Computed values

1. cobalt vanadium sulfide CoVS3 in P21/m, (100) slab, 17.5 Å thick film: r²SCAN work function Φ 5.81 eV
2. Co2NiCu2 intermetallic in R-3m: EAM (force field) incompressibility 148 GPa
3. YAu2GaAl intermetallic in P4/nmm, neutral V(Au) center (4-fold site), 30-site supercell: GGA-PBEsol density of electronic states g(E) within roughly 0.4 eV on either side of the Fermi level 0.486 states/eV per atom
4. NbMnRuIr in F-43m, (110) surface, 6.5 Å film: r²SCAN density of electronic states g(E) within roughly 0.2 eV on either side of the Fermi level 0.670 states/eV per atom, spin polarization P close to the Fermi level 25.85 %, largest local magnetic moment (spin contribution) 4.232 μ_B